Simulation summary

Experiment gives ZnTe (F-43m) a thermal conductivity of 0.18 W/(cm K) (300 K, lattice part).
Q: What does PBEsol give for ZnTe (F-43m)?
A: The mean phonon thermal conductivity κph at a temperature of 300 K is 23.08 W/(m·K) and the average lattice thermal conductivity of the isotopically pure crystal at 300 K is 24.46 W/(m·K).

Q: What does PET-OMAD-S (machine-learned potential) give for Mg4SSe3 (Pm-3m) (at 9 GPa)?
A: The mean phonon thermal conductivity κph at a temperature of 300 K is 19.19 W/(m·K) and the average lattice thermal conductivity of the isotopically pure crystal at 300 K is 20.11 W/(m·K).